Calculated properties

rhombohedral Mg2CdZnTe4 (R3m, no. 160) / MS0 / cell volume per atom 32.8 Å^3/atom
monoclinic cadmium pyrovanadate (Cd2V2O7) (C2/m, no. 12) / LDA (remark: doubtful: it includes the strain energy of another functional's geometry) / ΔEf -2.19 eV/atom
L12 VPt3, +1.5% uniaxial strain along [001] / GAM (remark: doubtful) / avg. Fermi velocity vF 2.178 10⁵ m/s
hexagonal CaCdOS (P63mc, no. 186), on the lattice of CaCdOSe / r2SCAN / average nearest-neighbor distance ⟨dNN⟩ 2.319 Å / avg. NN distance at the S site (3 neighbors) 2.579 Å
ScSeF (C2/m) / rVV10 / calculated E_gap 1.61 eV
orthorhombic ZrSc2Pt3Pd3In3 (Imm2, no. 44), -1% biaxial strain in the (100) plane / r2SCAN / distance from platinum to the furthest atom in its first coordination sphere 2.864 Å / strain along the (100) plane normal 1.004 %
TaFeIrAl (F-43m) / revTPSS / calculated E_gap 0.00 eV
cubic Fr2TlInCl6 (Fm-3m, no. 225) / PBEsol+D3(BJ)-ATM+SOC / cell volume per atom 31.9 Å^3/atom
tetragonal TaCu2Al (P4mm, no. 99) / MACE-MPA-0 (machine-learned potential) / bulk modulus B 151 GPa
orthorhombic CsBrF2 (Pnnm, no. 58), +1.5% biaxial strain in the (010) plane, other dimensions held / DD-r2SCANH / calculated E_gap 8.04 eV
Heusler ZrPd2Al (Fm-3m, no. 225) / PBEsol / cell volume per atom 16.3 Å^3/atom
orthorhombic TaRh2 (Cmcm, no. 63), -2.4% biaxial strain in the (010) plane / SevenNet-l3i5 (machine-learned potential) / cell volume per atom 15.2 Å^3/atom